Simulation summary

amorphous indium gallium oxide with an atomic In:Ga ratio of 3:1, O atom (of a hydroxyl; neighbours In at 2.08 Å (which has 5 O), In at 2.24 Å (6 O); H at 0.990 Å; 0.99 Å from the defect) at interstitial H (charge -1; as a hydroxyl; nearest metals In at 2.6 Å, In at 2.6 Å, In at 3.0 Å, In at 3.0 Å and Ga at 3.2 Å) by DFT (r2SCAN) (remark: not checked against measurements; a learned potential made the glass; it may ionize in a larger cell; metals trap two of the electrons, and in HSE06 such forms are almost never as stable as charge +1; includes a lasting rearrangement of the glass; without the cell's charged background, about 0.2 eV higher per unit of positive charge; with the core hole its sign may differ) => initial-state O 1s binding energy relative to the average for oxygen in the defect-free film 0.17 eV, initial-state O 1s core-level binding energy shift relative to the same atom in the defect-free structure 0.72 eV
the reaction N2H4* → NH2NH* + H* on Ir(111) precovered with 3.1 acac per nm², 1.61 nm² cell, acac: acetylacetonate by harmonic transition-state theory on RPBE//rev-vdW-DF2 (remark: the layer rearranges into a higher form than its reference, and a lower one may exist; the layer has a lower arrangement that the search missed; the barrier may be too high, as the path starts above the reactants' lowest state; the search may have missed a lower arrangement of the layer) => log₁₀ of the forward rate constant kf (s⁻¹) at 200 °C 4.2, log₁₀ of the forward rate constant kf (s⁻¹) at 300 °C 5.8, log₁₀ of the forward rate constant kf (s⁻¹) at 400 °C 6.9
amorphous mixed oxide of indium, gallium and zinc in the atomic proportions 3:1:2, O atom (bonded to 1 In and 2 Ga; 2.64 Å from the defect) at an O vacancy holding one H (charge -1; as H on metal; the missing O was bonded to 1 In, 1 Ga and 2 Zn; nearest metals Ga at 2.0 Å, Zn at 2.1 Å, Zn at 2.1 Å, In at 2.5 Å and Ga at 3.3 Å) by DFT (r2SCAN) (remark: such values missed their lab check; a learned potential made the glass; it may ionize in a larger cell; metals trap two of the electrons, and in HSE06 such forms are almost never as stable as charge +1) => electric quadrupole coupling constant C_Q of the O-17 nucleus 4.55 MHz, electric field gradient asymmetry parameter 0.73
orthorhombic antipolar Hf0.25Zr0.75O2 (space group No. 61, Pbca) containing aluminum on 12.5% of its cation sites and charge-balancing oxygen vacancies on 3.12% of its O sites, zero external stress, random alloy modelled by one Zr21Hf7Al4O62 SQS by r2SCAN+rVV10 (remark: not checked against measurements) => shortest lattice parameter of the pseudocubic cell 5.004 Å, length of the middle pseudocubic axis 5.048 Å, longest edge of the pseudocubic cell 5.171 Å
otherwise hydrogen-terminated Si(110) surface, band of the Si-H stretch of SiH bonded to three Si (2 modes per cell) beside the reacting site before the step AsH3(g) → AsH2* + H* (at two bonded surface atoms (bare Si and bare Si)), cell area 1.3 nm² by rev-vdW-DF2 => intensity-weighted ⟨ν̃_harm⟩ 2066 1/cm
amorphous indium zinc oxide with an atomic In:Zn ratio of 1:1, O atom (bonded to 1 In and 3 Zn; 3.88 Å from the defect) at interstitial H (charge -1; as a hydroxyl; nearest metals Zn at 2.6 Å, Zn at 2.6 Å, In at 2.7 Å, In at 2.7 Å and Zn at 3.0 Å) by HSE06 on r2SCAN geometries (remark: such values missed their lab check; a learned potential made the glass; it may ionize in a larger cell; metals trap two of the electrons, and in HSE06 such forms are almost never as stable as charge +1; includes a lasting rearrangement of the glass) => electric quadrupole coupling constant C_Q of the O-17 nucleus -1.77 MHz
N substituting for O, with H added, near the a-Al2O3/a-InGa3Zn2O8 interface, in the amorphous InGa3Zn2O8, 6.3 Å away from interface 1 by hybrid DFT (HSE06) (remark: one site in one model; a metastable level; this method missed its lab check) => trap energy ET − EV for the +1/0 transition, with respect to the a-InGa3Zn2O8 valence band 1.52 eV
amorphous indium gallium oxide with an atomic In:Ga ratio of 2:1, In atom (bonded to 5 O; 3.33 Å from the defect) at an O vacancy holding one H (charge +1; as H on metal; the missing O was bonded to 2 In and 1 Ga; nearest metals Ga at 1.9 Å, In at 2.1 Å, In at 2.7 Å, In at 3.3 Å and In at 3.5 Å) by HSE06 on r2SCAN geometries (remark: such values missed their lab check, which had only other elements; a learned potential made the glass) => ¹¹⁵In quadrupole coupling C_Q (eQV_zz/h) 149 MHz